{"compound": "AlCu(0 1 0)", "space_group": "P2_1/m", "system": "d_slab = 6.0 Å", "method": "HSE12", "remark": "doubtful", "electron work function [eV]": 4.65}
{"compound": "ZrIn2Al(1 0 0)", "space_group": "I4/mmm", "system": "d_slab = 10.3 Å", "method": "DFT-r2SCAN", "electron work function [eV]": 4.24}
{"compound": "Sc4Rh3Cu", "space_group": "P4/mmm", "system": "(110) surface, 11.2 Å film", "method": "DFT-HSE06", "electron work function [eV]": 3.88}
{"compound": "HfV6Sn6(10-11)", "space_group": "P6/mmm", "system": "d_slab = 4.1 Å", "method": "r2SCAN+rVV10+SOC", "electron work function [eV]": 4.55}
{"compound": "Hf3TaS2Se6", "space_group": "P2/m", "system": "freestanding sheet, thickness of 2 layers", "method": "HSE06+D3(BJ)", "electron work function [eV]": 5.00}
{"compound": "Na6MgSn2(0 1 0)", "space_group": "C2/m", "system": "d_slab = 10.9 Å", "method": "DFT-r2SCAN", "electron work function [eV]": 3.27}
{"compound": "TiPtGa", "space_group": "P63/mmc", "system": "(11-20) surface, 8.7 Å film", "method": "DFT-PBEsol", "electron work function [eV]": 4.88}
{"compound": "Zr2Ti2BiSb(1 0 0)", "space_group": "I4mm", "system": "d_slab = 6.0 Å", "method": "DFT-r2SCAN", "electron work function [eV]": 3.73}
{"compound": "Heusler ScPd2Al(1 1 0)", "space_group": "Fm-3m", "system": "d_slab = 6.7 Å", "method": "mBEEF", "electron work function [eV]": 4.19}
{"compound": "SrCo4Ge6", "system": "(001)-oriented film, thickness ≈ 8 Å, indices referred to the ordered cell, Sn substituted for the outermost Ge", "method": "vdW-DF-C09", "electron work function [eV]": 4.46}
{"compound": "TiTaNbIr(1 1 0)", "space_group": "F-43m", "system": "d_slab = 11.2 Å", "method": "DFT-PBEsol", "electron work function [eV]": 4.50}
{"compound": "Ta3Ge2(1 0 0)", "space_group": "P4/mbm", "system": "d_slab = 13.6 Å", "method": "DFT-HSE06", "electron work function [eV]": 4.37}
{"compound": "Mo3MnGa2C2(11-20)", "space_group": "P3m1", "system": "d_slab = 7.5 Å", "method": "DFT-r2SCAN", "electron work function [eV]": 4.08}
{"compound": "YWN2(0 0 1)", "space_group": "Pnma", "system": "d_slab = 10.4 Å", "method": "r2SCAN+D3(BJ)-ATM", "electron work function [eV]": 4.26}
{"compound": "Mg3RuPd2Sn3(10-10)", "space_group": "P-62m", "system": "d_slab = 13.1 Å", "method": "DFT-HSE06", "electron work function [eV]": 4.37}
{"compound": "CaFeCoC2", "space_group": "I-4m2", "system": "(100) surface, 5.1 Å film", "method": "DFT-r2SCAN", "electron work function [eV]": 4.15}
{"compound": "Ga4NAs2Sb(1 0 0)", "space_group": "I-42m", "system": "d_slab = 13.8 Å", "method": "DFT (LDA)", "electron work function [eV]": 4.91}
{"compound": "WCrB(1 0 0)", "space_group": "Immm", "system": "d_slab = 7.6 Å", "method": "DFT-HSE06", "electron work function [eV]": 4.41}
{"compound": "Sr2MgZnBi4", "space_group": "I-4m2", "system": "(100) surface, 11.4 Å film", "method": "DFT-PBEsol", "electron work function [eV]": 3.85}
{"compound": "MoRu3Al2(1 1 0)", "space_group": "P4/mmm", "system": "d_slab = 8.4 Å", "method": "DFT-HSE06", "electron work function [eV]": 4.79}
{"compound": "V3Al(1 1 0)", "space_group": "P4/mmm", "system": "d_slab = 10.8 Å", "method": "DFT-HSE06", "electron work function [eV]": 4.74}
{"compound": "WRh(1 0 0)", "space_group": "Pmma", "system": "d_slab = 6.6 Å", "method": "DFT-r2SCAN", "electron work function [eV]": 4.97}
{"compound": "IrInO4(0 0 1)", "space_group": "P2_1/c", "system": "d_slab = 10.5 Å", "method": "r2SCAN+SOC", "remark": "doubtful: the smearing may have much effect on the result", "electron work function [eV]": 5.82}
{"compound": "HfCuGe2(1 0 1)", "space_group": "P4/nmm", "system": "d_slab = 6.9 Å", "method": "DFT-PBEsol", "electron work function [eV]": 4.90}